First-principles data

RPBE at r2SCAN's lattice run on beta-N4Si3, pair made of silicon-site titanium and silicon-site phosphorus, charge +1, C1 symmetry, atom: the defect's P, with 4 N as neighbours finished: highest local vibrational mode (LVM) frequency with only this atom allowed to move = 662 1/cm
r2SCAN meta-GGA run on monoclinic HfO2 (P21/c), W on Hf's site next to interstitial H, charge -1, C1 symmetry, atom: the defect's H, with 1 W as neighbours finished: highest local vibrational mode (LVM) frequency with only this atom allowed to move = 2193 1/cm, single-atom vibrational frequency along the axis of intermediate stiffness with all other atoms frozen = 1202 1/cm, lowest principal Einstein frequency of the atom with the rest of the lattice held fixed = 729 1/cm
PBEsol at r2SCAN's lattice run on zincblende CSi, pair made of the carbon vacancy and silicon-site phosphorus, 3C polytype, charge +2, C3v symmetry, atom: the defect's P, with 3 C as neighbours finished: highest local vibrational mode (LVM) frequency with only this atom allowed to move = 455 1/cm
r2SCAN meta-GGA run on diamond cubic Si, pair made of an oxygen interstitial and a nitrogen interstitial, charge -1, Cs symmetry, atom: the defect's O, with 2 Si as neighbours finished: highest local vibrational mode (LVM) frequency with only this atom allowed to move = 915 1/cm, single-atom vibrational frequency along the axis of intermediate stiffness with all other atoms frozen = 357 1/cm, lowest principal Einstein frequency of the atom with the rest of the lattice held fixed = 211 1/cm